First-principles data

When NbNO (space group I41md) is calculated with DFT-PBEsol, the heat of formation is -1.81 eV/atom.